Simulation summary

| Formula | Symmetry | Case | Theory | Remark | Direction-averaged hole mass mh (harmonic mean) [m_e] |
|---|---|---|---|---|---|
| Y₂Cl₃ | C2/m | - | AM05 | - | 3.083 |
| Na₄SnO₄ | P1̄ | -2% uniaxial strain along [001] | PBE | doubtful | 7.779 |